Simulation summary

Compound & Symmetry & Case & Method & Remark & Result \\
\hline
diamond-cubic Ge & Fd-3m & In on Ge's site next to In on Ge's site, net spin 0 μB at charge 0 and 1 μB at charge -1 & r2SCAN + one-dimensional multiphonon theory with HSE06 coupling & the pair isn't bound at some charges; from an extrapolated curve; other routes probably dominate; such values missed their lab check badly, and real capture can be far faster & direct non-radiative multiphonon capture cross-section for holes at 300 K, defect initially in charge state -1 3e-16 cm² \\
one N atom on freestanding h-BN monolayer with a V_B defect having its 3 rim sites occupied by substitutional O & - & - & HSE06-D3(BJ) on r2SCAN+rVV10 geometries & barely checked against measurements; bonds of the sheet break open; a lower state that displaces an atom of the sheet isn't counted & formation energy at the deepest site with ½ N$_{2}$ as reference 4.45 eV; deepest-site energy with respect to the adsorbed atom on the undefected layer -0.22 eV \\
unmodified rhodium (111) & - & ordered monolayer of the phosphonic acid C6H6F9O3P (R-PO(OH)2 → RPO3H* + ½ H2, R = 1H,1H,2H,2H-perfluorohexyl), molecular coverage 3.22 nm⁻², 2 per periodic cell & optB88-vdW on rev-vdW-DF2 geometries & not checked against measurements & reaction energy per molecule relative to the uncoated surface and gas-phase molecules (negative = favorable) -2.16 eV \\
SiH$_{2}$Cl$_{2}$ on θ = 0.25 ML O (fcc hollows, 2×2) on Pt(111) & - & adsorbed without dissociation, 0.94/nm² & r2SCAN+rVV10 & at best metastable, as a reacted form is lower in r2SCAN+rVV10 & surface preparation energy (distortion to the adsorption geometry) 0.03 eV; E$_{def}$(adsorbate) 0.06 eV; interaction energy of the deformed adsorbate and surface -0.82 eV; nonlocal dispersion component of E$_{ads}$ -0.39 eV; ΔZPVE upon adsorption -0.02 eV; highest harmonic vibrational frequency of the adsorbate 2265 cm⁻¹ \\
Zr-N bond-breaking reaction in wet etching of an oxidized zirconium nitride surface (modeled as the cluster ZrF$_{3}$-NH$_{2}$) by aqueous HF$_{2}$⁻ & - & plus 3 explicit H2O, etchant conc. 1 M, route beginning with attachment of the incoming group to the metal & ωB97M-V/SMD//B3LYP-D4 & this method missed its lab check; includes the metal's uptake of water; the metal may hold too few waters & Gibbs free energy of the reactant complex relative to the separated reactants at 25 °C -141.1 kJ mol⁻¹; G(TS1) − G(separated reactants) for Zr–F bond formation with H transfer at 25 °C -118.5 kJ mol⁻¹; Gibbs energy change at 25 °C from the separated reactants to the first intermediate (bond uncleaved, metal bearing a new group other than water) -173.7 kJ mol⁻¹; G$_{rel}$(TS2) at 25 °C (Zr–F bond making, isolated reactants = 0) -151.6 kJ mol⁻¹; relative Gibbs energy ΔG of INT2 (bond uncleaved, incoming non-water group bound to the metal, 25 °C, separated reactants as zero) -210.7 kJ mol⁻¹; free energy of the third transition state (Zr-N bond breaking) with respect to the isolated reactants at 25 °C -167.9 kJ mol⁻¹ \\
gas-phase ion-pair formation e⁻ + BMe2(NHtBu) → BMe2⁻ + NHtBu⁺ (rearranged) + e⁻ & - & - & CCSD(T)//ωB97X-D3(BJ) & not checked against measurements & reaction threshold energy from thermochemistry at 0 K 10.41 eV \\
amorphous oxide of Ga and Zn in the atomic ratio 2:1 & - & Ga atom (bonded to 5 O; 3.87 Å from the defect) at an O vacancy with one H 3.0 Å away (charge -1; as H on metal; the missing O was bonded to 2 Ga and 2 Zn; the metals nearest to the vacant site are Ga at 1.1 Å, Ga at 1.7 Å, Zn at 2.5 Å, Ga at 3.2 Å and Zn at 3.4 Å) & r²SCAN & not checked against measurements; a learned potential made the glass; metals trap two of the electrons; includes a lasting rearrangement of the glass; without the cell's charged background, about 0.2 eV higher per unit of positive charge; with the core hole its sign may differ & initial-state ΔBE(Ga 1s) vs. the Ga mean in the defect-free film -0.29 eV; defect-induced initial-state shift in the Ga 1s binding energy of the same atom 0.14 eV \\
reactant complex of the gas-phase reaction HfCp2Cl2 + Si(NH2)4 → Hf(NH2)CpCl2 + Si(NH2)3(cyclo[CHCHCHCHCH]) & - & singlet; second reactant: a molecular model of an amino group; surface modeled: silicon nitride & ωB97M-V//ωB97X-D3(BJ) & not checked against measurements & relative enthalpy at 298 K (vs. separated reactants) -31.9 kJ mol⁻¹ \\